Calculated properties

Calculations on an O atom (bonded to 1 In and 2 Ga at 1.87 to 2.14 Å) in low-density a-InGaZnO4 model with ρ = 4.75 g·cm⁻³ (quenched sample no. 3, free of defects) with HSE06 on r2SCAN geometries (remark: such values missed their lab check; a learned potential made the glass) yield a quadrupole coupling C_Q of ¹⁷O of 6.40 MHz.